Simulation summary

| crystal | case | method | remark | shortest bond length Ir-Ir [Å] | longest bond length Ir-Ir [Å] | bond length Ir-Al (to the adsorbate) [Å] |
|---|---|---|---|---|---|---|
| O-covered Ir(111) (0.25 ML, fcc sites, 2×2) | surface Ir atom (bonded to 9 Ir, and to Al of the adsorbate; 1.2 Å below the adsorbate-free surface's top heavy atom) beside reacted AlMeCl2 (split into AlCl2 (on Ir and O) and CH3 (on O)), coverage 0.98 per nm² | r²SCAN+rVV10 | other products may be lower | 2.64 | 2.78 | 2.46 |